[MGGAC] Rh3PtAl4 (P4/mmm), neutral Rh-on-Al antisite (next to 8 Rh), 32-atom cell: density of states within about 0.4 eV of the Fermi level = 0.398 states/eV per atom